complex of one oxygen vacancy and 2 additional fluorine atoms near the boundary between an amorphous Al$_{2}$O$_{3}$ film and bixbyite-phase In$_{2}$O$_{3}$(001), 4.7 Å into the bixbyite In2O3 from interface 1 by DFT (r2SCAN) (remark: one site in one model; not checked against measurements) → binding energy (positive if bound) relative to 2 separate atoms of interstitial F 7.2 Å into the bixbyite In2O3 (Fermi level at the VBM of bixbyite In2O3) 4.16 eV